Na2InAlSn4 [P21], temperature: 900, bands: hse06, carriers: electrons, doping: 19 by strained cells' stresses (r2SCAN) => longitudinal modulus used as AMSET input 69 GPa
Li5SbO5 [C2/m] by r2SCAN, without spin-orbit coupling, over all directions => me* 0.53 m_0
LiAu2Tl [Pmma], (001) surface by DFT-r2SCAN => surface energy γ 0.3 J/m²
NbFeSb [F-43m], temperature: 300, bands: hse06, carriers: electrons, doping: 19 by AMSET without the carriers' screening of phonons (r2SCAN's bands fitted to HSE06's, with spin-orbit coupling) => n-type carrier mobility at 300 K computed with AMSET 394 cm²/(V s), electron mobility μe at 300 K along the second-highest-mobility axis (AMSET) 394 cm²/(V s), relative contribution of polar optical phonons to electron scattering in the pure crystal at 300 K 78 %, 1/τ_POP (electrons, pure crystal, 300 K) 10.7 per ps, μn from AMSET at 300 K and 10¹⁹ electrons/cm³ 266 cm²/(V s), n-type electrical conductivity from AMSET at a carrier density of 10¹⁹ cm⁻³ and T = 300 K 427 S/cm
delafossite CuCoO2 by DFT-HSE06 => ν of the strongest IR band at the HSE06 level 616 1/cm, HSE06 integrated intensity of the strongest infrared band 1238 km/mol per formula unit, summed intensity of all IR-active modes per unit volume with the HSE06 hybrid functional 39.33 km/mol per Å³, fraction of the total IR intensity in the strongest line (HSE06) 80 %, maximum phonon frequency ω_max at Γ (HSE06, no NAC) 752 1/cm
DyRhGa5 [P4/mmm] by DFT-r2SCAN => average volume per atom 18 Å^3/atom
ordered MgTe0.75S0.25 [P3m1] by r2SCAN+rVV10, for one domain at 0 K => magnitude of d33 along [001] 10.8 pC/N
Pb6ZrO8 [P2_1/c], gap: HSE06, wavelength: 248, period: 100, width: 30, height: 180 by Meep, on r2SCAN with the gap of HSE06 => polarization extinction ratio (PER) of the wire grid at 248 nm 58.8 dB, TM transmittance of the wire-grid polarizer at 248 nm 34 %
TaVO4 [I4_1md] by r2SCAN+U+rVV10 => crystallographic density Dx 7.43 g/cm^3, energy relative to competing phases -47 meV/atom
Ag2ZnIn2S5 [Cm] by derived from AMSET without the carriers' screening of phonons (r2SCAN's bands fitted to HSE06's, with spin-orbit coupling), and from the phonons' Boltzmann equation (r2SCAN) => dimensionless figure of merit at 600 K, optimized over hole concentration, with the phonon thermal conductivity scaled from 300 K 0.34
Li3La3Te2O12 [Ia-3d], temperature: 300 by Boltzmann equation in r2SCAN => mean phonon Γ/ω at 300 K (r2SCAN BTE) 1.69 %, ratio of coherence conductivity κc to total lattice thermal conductivity κL at 300 K (BTE with the r2SCAN functional) 12.81 %
β-PtO2 [Pnnm] by DFT-r2SCAN => crystallographic density Dx 11.73 g/cm^3, energy relative to competing phases -171 meV/atom, cohesive energy Ec 4.41 eV per atom [experiment: PtO2 (phase not stated): density = 10200 kg/m³ (298 K)]
D019 Ti3Ga [P6_3/mmc] by DFT-r2SCAN => compression modulus 125 GPa
MgInSbSe [Pmn21] by DFT-HSE06 => computed min. direct gap 1.21 eV
GeTeO5 [C2/c], temperature: 300, grain: 20 by DFT-r2SCAN => maximum directional lattice thermal conductivity at 300 K from the Boltzmann transport equation with r2SCAN 17.92 W m⁻¹ K⁻¹, average lattice thermal conductivity κL at 300 K without isotope scattering (Boltzmann transport equation, r2SCAN) 13.01 W m⁻¹ K⁻¹, Γ_4ph/Γ_total of heat-carrying phonons at 300 K (r2SCAN, BTE) 8.3 %, Λ50 at 300 K (phonon BTE, r2SCAN) 64.0 nm, r2SCAN-BTE κl ∥ a at 300 K 10.17 W m⁻¹ K⁻¹, r2SCAN lattice thermal conductivity κL in the b direction at 300 K from the phonon Boltzmann equation 10.35 W m⁻¹ K⁻¹
Fe5Ge2Te2 [P-3m1] by DFT-r2SCAN => E_form 0.0 eV per atom